TaCpN adsorbed on N-terminated ε-TaN(10-11)
functional: rev-vdW-DF2
intramolecular Ta–N bond length of the adsorbed species: 2.07 Å